crystal; space group; system; method; remark; result
W₂Ga₅; P4/mbm, tetragonal; (201) surface, top layer a half layer of Ga, then WGa; r2SCAN; -; outer atoms move out from slab middle (Ga) -0.04 Å
NaCl-type SnP; -; (110) surface, top layer SnP, then SnP; r2SCAN; -; "outer atoms move out from slab middle (Sn) -0.13 Å; outer atoms move out from slab middle (P) 0.06 Å"
Dion–Jacobson CsBiNb₂O₇; -; (210) surface, top layer a half layer of O, then NbO₂; r2SCAN; -; outer atoms move out from slab middle (O) 0.03 Å
rutile-type RuO₂; -; (101) surface, top layer O, then Ru; r2SCAN; -; outer atoms move out from slab middle (O) -0.09 Å
Sr₅As₄; Cmce, orthorhombic; (110) surface, top layer a half layer of Sr, then Sr and As; r²SCAN+rVV10; -; outer atoms move out from slab middle (Sr) 0.03 Å
PrPtAl; Pnma, orthorhombic; (101) surface, top layer Pr, then Pt; r2SCAN; -; outer atoms move out from slab middle (Pr) -0.06 Å
Tl2PtCl6; Fm-3m; (331) surface, ending in 2 Cl (out of TlCl3) over TlCl (out of TlCl3) and Pt; r²SCAN+rVV10; -; outer atoms move out from slab middle (Cl) -0.05 Å
Sc₆PTe₃Se₂; C2/m, monoclinic; (131) surface, top layer Sc, then Sc₄PTe₃Se₂; r2SCAN; -; outer atoms move out from slab middle (Sc) -0.48 Å
Gd₆BiO₁₂; R3̄, rhombohedral; (0001) surface, top layer 3 O, then 3 O and 3 Gd; r2SCAN; -; outer atoms move out from slab middle (O) -0.11 Å
Bi2(SeO3)2(SeO4); C2/c; (100) surface, ending in O over O and Bi; r2SCAN; -; outer atoms move out from slab middle (O) 0.01 Å
Rb₂ZnH₄; Pnma, orthorhombic; (010) surface, top layer H, then Rb₂ZnH₂; r2SCAN; -; outer atoms move out from slab middle (H) -0.09 Å
Cr₂GaC; P6₃/mmc, hexagonal; (101̄0) surface, top layer Ga (out of Cr₂Ga), then 2 Cr (out of Cr₂Ga) and 2 C; r2SCAN; -; outer atoms move out from slab middle (Ga) -0.20 Å
Sr₃Ru₄Ga₄; I4̄3m, cubic; (100) surface, top layer 2 Ga, then 2 Ru; r2SCAN; -; outer atoms move out from slab middle (Ga) -0.13 Å
Ti2Pd2InBi; I-42d; (101) surface, ending in half a plane of Pd over TiBi, Pd and TiIn; r2SCAN; -; outer atoms move out from slab middle (Pd) -0.27 Å
ZrCu₄Ag; F4̄3m, cubic; (110) surface, top layer a half layer of Cu, then ZrCu₂Ag; r2SCAN; -; outer atoms move out from slab middle (Cu) -0.11 Å
Ti₅Si₃; I4/mcm, tetragonal; (001) surface, top layer a half layer of Si, then 2 Ti; r2SCAN; -; outer atoms move out from slab middle (Si) -0.23 Å
C15 MgCu₂; -; (100) surface, top layer a half layer of Cu, then Mg; r2SCAN; -; outer atoms move out from slab middle (Cu) -0.18 Å
SmTe₂; P4/nmm, tetragonal; (100) surface, top layer SmTe₂, then SmTe₂; r²SCAN+rVV10; -; outer atoms move out from slab middle (Sm) -0.39 Å
Ho₃PON₄; I4/mcm, tetragonal; (100) surface, top layer Ho, then 2 N; r2SCAN; The ionisation energy lies outside the usual range, so it may be wrong; outer atoms move out from slab middle (Ho) -0.30 Å
Mg₄MnO₅; C2/m, monoclinic; (201) surface, top layer a half layer of Mn, then O; r²SCAN+U; -; outer atoms move out from slab middle (Mn) 0.02 Å
Y₄InS₂; Cmcm, orthorhombic; (001) surface, top layer a half layer of YIn, then Y; r²SCAN+rVV10; -; "outer atoms move out from slab middle (Y) -0.05 Å; outer atoms move out from slab middle (In) -0.31 Å"
α-PbO2-type GeO₂; -; (021) surface, top layer O, then O and Ge; r2SCAN; -; outer atoms move out from slab middle (O) 0.10 Å
Bi2Ga4O9; Pbam; (100) surface, ending in Bi over GaO; r2SCAN; -; outer atoms move out from slab middle (Bi) -0.09 Å
TiTaC₂; P4/mmm, tetragonal; (110) surface, top layer TiTaC₂, then TiTaC₂; r2SCAN; -; "outer atoms move out from slab middle (Ti) -0.11 Å; outer atoms move out from slab middle (C) 0.03 Å; outer atoms move out from slab middle (Ta) -0.12 Å"
YNiSn; Pnma, orthorhombic; (001) surface, top layer Y, then NiSn; r2SCAN; -; outer atoms move out from slab middle (Y) -0.30 Å
SrMg₄Ag₂; P4₂/mnm, tetragonal; (100) surface, top layer a half layer of Sr, then Mg; r2SCAN; -; outer atoms move out from slab middle (Sr) -0.27 Å
CuMnTe₄; P2/m, monoclinic; (100) surface, top layer Te, then Te and CuMn; r²SCAN+rVV10; -; outer atoms move out from slab middle (Te) 0.07 Å
Co₅B₁₆; Pmma, orthorhombic; (001) surface, top layer B, then 2 Co, a half layer of B and 2 B; r2SCAN; -; outer atoms move out from slab middle (B) -0.23 Å
Sr3Ge2As4; P21/c; (100) surface, ending in Sr (out of SrGe) over half a plane of As, Ge, 2 Sr, Ge (out of SrGe) and As; r²SCAN+rVV10; -; outer atoms move out from slab middle (Sr) -0.49 Å
CeHf7O16; P-1; (11-3) surface, ending in 4 O over 4 O and 3 O; r2SCAN; -; outer atoms move out from slab middle (O) -0.01 Å
SnB4O7; Pmn21; (010) surface, ending in Sn (out of SnB2) over 2 O, 2 B (out of SnB2) and O; r2SCAN; -; outer atoms move out from slab middle (Sn) -0.35 Å
BiInO₂; P6₃/mmc, hexagonal; (101̄1) surface, top layer a half layer of In, then O; r2SCAN; -; outer atoms move out from slab middle (In) 0.00 Å